| compound | space group | case | theory | G [GPa] | elastic modulus (E) [GPa] |
|---|---|---|---|---|---|
| InIr3S6 | Pc | - | DFT-r2SCAN | 78 | 199 |
| Al4V2O11 | P321 | - | r2SCAN+rVV10 | 55.3 | 133 |
| Eu2BeZnSi2 | Pmmn | - | DFT-r2SCAN | 52.6 | 123 |
| CeCu3Ir4O12 | Im-3 | - | r2SCAN+U | 67 | 184 |
| double perovskite bismuth iron chromium oxide | - | - | r2SCAN+U | 58 | 151 |
| Gd2ThSi6 | P6/mmm | - | DFT-r2SCAN | 33 | 90 |
| TmNi2B2 | C2/c | - | DFT-PBE | 32 | 91 |
| ilmenite FeTiO3 | R-3 | - | DFT-r2SCAN | 71 | 190 |
| MnFe3 | P63/mmc | nonmagnetic calculation | DFT-PBE | 182 | 452 |
| AgSrSF | P4/nmm | - | DFT-r2SCAN | 32 | 82 |
| TiTaGeC | P63mc | no spin | DFT-r2SCAN | 84 | 221 |
| CsCr2F7 | Cmcm | - | r2SCAN+rVV10 | 30 | 73 |
| TiCrGe | P-62m | - | DFT-PBE | 69 | 177 |
| KYTe2 | R-3m | - | DFT-r2SCAN | 19 | 48 |
| HfTa2N2 | R-3m | - | DFT-r2SCAN | 88.8 | 241 |
| Ba2ZnUO6 | Fm-3m | - | DFT-r2SCAN | 50 | 133 |